Q: What does DFT (r2SCAN) give for KZnBe$_{3}$AsTe$_{3}$ (P3m1, trigonal)?
A: The enthalpy of formation is -0.50 eV/atom.

Q: What does the study of adsorption in HSE06 (starting from r²SCAN's structures) give for a (0001)-oriented LiZrTiTaC$_{2}$S$_{2}$ surface (R3m, rhombohedral) (remark: on one of two sides that nearly tie)?
A: The E$_{ad}$ of H using HSE06 is 0.96 eV.